| crystal | case | method | remark | result |
|---|---|---|---|---|
| pristine ruthenium (0001) substrate | C atom (bonded to 3 H and N; one of 6 alike) of intact adsorbed ZrCp(NMe2)3, surface concentration Γ = 0.99 nm⁻² | RPBE ΔSCF on r2SCAN+rVV10 geometries | its lab check passed, but had no case like this | core-level C 1s binding energy (from the Fermi level, calibrated to one measured line) 285.50 eV |
| clean amorphous InGaZnO4 | C atom (in C2H5; bonded to 2 H and C, and to In of the surface) of reacted InEt3 (split into C4H10In (on O) and C2H5 (on In)), surface concentration Γ = 0.86 nm⁻² | PBEsol ΔSCF on r2SCAN+rVV10 geometries | its lab check passed, but had no case like this; one small patch, and a learned potential made the glass; other products may be lower | core-level C 1s binding energy (from the vacuum level of the adsorbate-free surface, calibrated to one measured line) 289.93 eV |
| α-cristobalite SiO2(101) with 2.4 OSiMe3 and 2.4 OH per nm² | C atom (in a molecule with no bond to the surface; bonded to 3 H and C; 3.3 Å above the adsorbate-free surface's top heavy atom) of intact adsorbed acetylacetone (enol), coverage 0.61 per nm² | PBEsol ΔSCF on r2SCAN+rVV10 geometries | its lab check passed, but had no case like this; one of several forms of this termination; at best metastable, as a reacted form is lower | core-level C 1s binding energy (from the vacuum level of the adsorbate-free surface, calibrated to one measured line) 291.02 eV |
| bare (110) face of InP | C atom (bonded to 3 H and O) of intact adsorbed MeOH, surface concentration Γ = 0.68 nm⁻² | PBEsol ΔSCF on r2SCAN+rVV10 geometries | its lab check passed, but had no case like this | core-level C 1s binding energy (from the vacuum level of the adsorbate-free surface, calibrated to one measured line) 291.54 eV |
| (OH + H)/Si(100)-(2×1) (one pair per dimer, all OH on one side of the row) | C atom (in C4F5; bonded to 2 C, and to Si of the surface) of reacted hexafluorobutadiene (split into C4F5 (on Si) and F (on Si)), surface concentration Γ = 0.85 nm⁻² | r2SCAN ΔSCF on r2SCAN+rVV10 geometries | its lab check passed, but had no case like this; other products may be lower | core-level C 1s binding energy (from the vacuum level of the adsorbate-free surface, calibrated to one measured line) 289.39 eV |
| bare (100) face of TiN | C atom (bonded to 3 H and C; one of 2 alike) of intact adsorbed 3-hexyne, surface concentration Γ = 0.86 nm⁻² | RPBE ΔSCF on r2SCAN+rVV10 geometries | its lab check passed, but had no case like this; a bond of the surface opens; the hole is probably overscreened in this small cell | core-level C 1s binding energy (from the Fermi level, calibrated to one measured line) 285.67 eV |
| (010) β-Ga2O3 hydroxylated to 5.8 bridging and 5.8 terminal OH/nm² | C atom (in C6H18HfN3; bonded to 3 H and N; one of 6 alike) of the adsorbed product of the step O-H* + Hf(NMe2)4 → O-Hf(NMe2)3* + HNMe2, surface concentration Γ = 0.73 nm⁻² | r2SCAN ΔSCF on r2SCAN+rVV10 geometries | its lab check passed, but had no case like this; the product may have lower forms | core-level C 1s binding energy (from the vacuum level of the adsorbate-free surface, calibrated to one measured line) 290.06 eV |
| pristine molybdenum (110) substrate | C atom (bonded to 3 C and Ru; one of 2 alike) of intact adsorbed tricarbonyl(2,3-dimethylbutadiene)ruthenium, surface concentration Γ = 0.89 nm⁻² | PBEsol ΔSCF on r2SCAN+rVV10 geometries | its lab check passed, but had no case like this; at best metastable, as a reacted form is lower; a charge-transfer final state, so the main line may lie higher | core-level C 1s binding energy (from the Fermi level, calibrated to one measured line) 285.04 eV |
| (0001) face of wurtzite-structure ZnO after hydroxylation, carrying 5.6 OH bridges per nm² | C atom (in C3H9Si; bonded to 3 H and Si; one of 3 alike) of reacted SiMe3Cl (split into C3H9Si (on O) and Cl (on Zn)), surface concentration Γ = 0.92 nm⁻² | PBEsol ΔSCF on r2SCAN+rVV10 geometries | its lab check passed, but had no case like this; the slab has an unscreened polarization field; the slab's own field lowers the top's lines by roughly 0.2 eV against the substrate's; other products may be lower | core-level C 1s binding energy (from the vacuum level of the adsorbate-free surface, calibrated to one measured line) 287.36 eV |
| bare Ir(111) | C atom (in C6H5CoO; bonded to H, 2 C and Co; one of 5 alike) of the adsorbed product of the step CoCp(CO)2 → Co(C5H5)(CO)* + CO*, coverage 0.98 per nm² | PBEsol ΔSCF on r2SCAN+rVV10 geometries | its lab check passed, but had no case like this; the product may have lower forms | core-level C 1s binding energy (from the Fermi level, calibrated to one measured line) 284.13 eV |
| pristine monoclinic HfO2(-111) | C atom (in C2H6N; bonded to 3 H and N; C-N 1.46 Å) of reacted SiMe2(NMe2)2 (split into C4H12NSi (on Hf and O) and C2H6N (on Hf)), surface concentration Γ = 0.76 nm⁻² | PBEsol ΔSCF on r2SCAN+rVV10 geometries | its lab check passed, but had no case like this; other products may be lower | core-level C 1s binding energy (from the vacuum level of the adsorbate-free surface, calibrated to one measured line) 290.22 eV |
| bare RuAl(110) | C atom (in CH3In; bonded to 3 H and In) of reacted InMe3 (split into CH3In (on Al and Ru) and 2 × CH3 (on Al and Ru)), coverage 1.00 per nm² | RPBE ΔSCF on r2SCAN+rVV10 geometries | its lab check passed, but had no case like this; other products may be lower; a charge-transfer final state, so the main line may lie higher | core-level C 1s binding energy (from the Fermi level, calibrated to one measured line) 283.82 eV |
| bare (110) face of NiAl | C atom (in C2H3O; bonded to 3 H and C) of reacted acetic acid (split into C2H3O (on Al and Ni) and OH (on Al and Ni)), surface concentration Γ = 1.08 nm⁻² | PBEsol ΔSCF on r2SCAN+rVV10 geometries | its lab check passed, but had no case like this; other products may be lower | core-level C 1s binding energy (from the Fermi level, calibrated to one measured line) 284.83 eV |
| bare Rh(111) | C atom (bonded to 2 F and C, and to Rh of the surface; one of 2 alike) of intact adsorbed hexafluorobutadiene, coverage 1.01 per nm² | RPBE ΔSCF on r2SCAN+rVV10 geometries | its lab check passed, but had no case like this | core-level C 1s binding energy (from the Fermi level, calibrated to one measured line) 287.16 eV |
| β-Si3N4(0001) with 6.0 F and 6.0 NH per nm² | C atom (in C4H12HfO4; bonded to 3 H and O; C-O 1.45 Å) of reacted Hf(OMe)4 (turned into C4H12FHfO4 (with F from the slab, on Si)), surface concentration Γ = 0.67 nm⁻² | PBEsol ΔSCF on r2SCAN+rVV10 geometries | its lab check passed, but had no case like this; other products may be lower | core-level C 1s binding energy (from the vacuum level of the adsorbate-free surface, calibrated to one measured line) 291.78 eV |
| gaseous tetrakis(tert-butoxo)titanium (Ti(OtBu)4) | C atom (bonded to 3 H and C; one of 12 alike), isolated, in vacuum | RPBE ΔSCF on r2SCAN+rVV10 geometries | - | core-level C 1s binding energy (from the vacuum level, calibrated to one measured line) 290.00 eV; core-level C 1s binding-energy shift (relative to C bonded to 4 H in gaseous CH4) -0.84 eV |
| pristine platinum (111) substrate | C atom (in C9H9O3Ru; bonded to 3 C and Ru; one of 2 alike) of the adsorbed product of the step Ru(dmbd)(CO)3 → C9H9O3Ru* + H* (Ru(dmbd)(CO)3 dissociates at a C-H bond of one of the diene's methyls; dmbd = 2,3-dimethylbutadiene), surface concentration Γ = 0.94 nm⁻² | r2SCAN ΔSCF on r2SCAN+rVV10 geometries | its lab check passed, but had no case like this; the program warned about the relaxation's electronic state; the product may have lower forms | core-level C 1s binding energy (from the Fermi level, calibrated to one measured line) 284.32 eV |
| pristine anatase TiO2(101) | C atom (in C6H18HfN3; bonded to 3 H and N; one of 6 alike) of the adsorbed product of the step Hf(NMe2)4 → Hf(NMe2)3* + NMe2*, surface concentration Γ = 0.86 nm⁻² | PBEsol ΔSCF on r2SCAN+rVV10 geometries | its lab check passed, but had no case like this; the product may have lower forms | core-level C 1s binding energy (from the vacuum level of the adsorbate-free surface, calibrated to one measured line) 290.67 eV |
| hydroxylated m-ZrO2(-111) at a bridging OH coverage of 4.5 nm⁻² | C atom (in C11H24HfN3; bonded to 3 H and N; one of 6 alike) of reacted HfCp(NMe2)3 (turned into C11H24HfN3 (with H from the slab, on O)), surface concentration Γ = 0.75 nm⁻² | r2SCAN ΔSCF on r2SCAN+rVV10 geometries | its lab check passed, but had no case like this; other products may be lower | core-level C 1s binding energy (from the vacuum level of the adsorbate-free surface, calibrated to one measured line) 290.05 eV |
| pristine aluminum (111) substrate | C atom (in C2H5; bonded to 2 H and C, and to Al of the surface) of reacted ZnEt2 (split into C2H5Zn (on Al) and C2H5 (on Al)), surface concentration Γ = 0.91 nm⁻² | RPBE ΔSCF on r2SCAN+rVV10 geometries | its lab check passed, but had no case like this; other products may be lower | core-level C 1s binding energy (from the Fermi level, calibrated to one measured line) 283.19 eV |
| bare (10-10) face of AlN | C atom (bonded to H and 2 O, and to N of the surface) of intact adsorbed HCOOH, surface concentration Γ = 1.08 nm⁻² | PBEsol ΔSCF on r2SCAN+rVV10 geometries | its lab check passed, but had no case like this; at best metastable, as a reacted form is lower | core-level C 1s binding energy (from the vacuum level of the adsorbate-free surface, calibrated to one measured line) 292.60 eV |
| hydroxyl-terminated α-Al2O3(0001) at a bridging OH coverage of 15.3 nm⁻² | C atom (in C10H14IrO4; bonded to H and 2 C; C-C 1.39 to 1.42 Å) of the adsorbed product of the step O-H* + Ir(acac)3 → O-Ir(acac)2* + Hacac, surface concentration Γ = 0.73 nm⁻² | PBEsol ΔSCF on r2SCAN+rVV10 geometries | its lab check passed, but had no case like this; the product may have lower forms | core-level C 1s binding energy (from the vacuum level of the adsorbate-free surface, calibrated to one measured line) 288.03 eV |